V3Ni2N (P4132) | r²SCAN | mean Bader effective charge Q<sub>B</sub> of V: 1.08 e | mean Bader effective charge Q<sub>B</sub> of Ni: -0.77 e | mean Bader effective charge Q<sub>B</sub> of N: -1.71 e
Yb<sub>2</sub>C<sub>3</sub> (I-43d) | r²SCAN | g(E<sub>F</sub>): 0.52 per eV per atom
Mn<sub>2</sub>MgNa<sub>3</sub>O<sub>6</sub> (P1) | r2SCAN+U | electron effective mass at 15° from [1−10]: 2.5 m_e | electron effective mass at 15° from [10−1]: 3.9 m_e
La<sub>3</sub>WO<sub>9</sub>B (P6<sub>3</sub>) | r2SCAN shifted to the HSE06 gap | n<sub>o</sub>(589 nm): 2.05 | real part of the refractive index for E ∥ c at 589 nm: 2.09
MnPd14Ga (P4/mmm) | r²SCAN | average Bader volume per Mn atom: 10.6 Å^3 | average Bader volume per Pd atom: 15.4 Å^3 | average Bader volume per Ga atom: 11.7 Å^3
NbVMoO6 (C2/c) | r2SCAN+U | Nb 4d electron count per atom (filled states): 2.5 | occupied Nb 4d band center relative to the valence band maximum: -5.57 eV | V 3d electron count per atom (filled states): 3.1 | occupied V 3d band center relative to the valence band maximum: -2.66 eV | Mo 4d electron count per atom (filled states): 3.7 | occupied Mo 4d band center relative to the valence band maximum: -4.12 eV
Ag<sub>3</sub>Br<sub>3</sub>F (Cmcm) | r2SCAN+rVV10 | CIELAB lightness L*: 35 | CIELAB a*: 21 | b*: 1 | colour coordinate C* (CIELAB): 21
MnTl<sub>2</sub>Sb<sub>2</sub>Se<sub>6</sub> (C2/m) | r2SCAN+rVV10 | magnitude of m<sub>s</sub>(Mn) with SOC: 3.87 μB | net spin moment μ<sub>S</sub> from a spin-orbit calculation: 3.12 μB per formula unit
Y4PtAuSe2 (P2/m) | r2SCAN+rVV10 | reflectance at a wavelength of 450 nm: 24 % | reflectance at a wavelength of 550 nm: 30 % | reflectance at a wavelength of 633 nm: 34 % | reflectance at a wavelength of 650 nm: 36 %
La<sub>2</sub>AsTe (P4/mmm) | r2SCAN+rVV10 | spectral width of the indefinite-permittivity range: 0.00 eV | average interband dielectric loss factor ε″ over the 800–2500 nm band: 1.2
V<sub>2</sub>TiBi<sub>6</sub>O<sub>16</sub> (C2) | r²SCAN | calculated bandgap: 2.6 eV
RhTa<sub>4</sub>Si (P4/mcc) | r²SCAN | C<sub>abs</sub>/V of a small sphere in water (400–700 nm): 11 μm²/μm³ | C<sub>abs</sub>/V of a small sphere in water (700–1350 nm): 4.3 μm²/μm³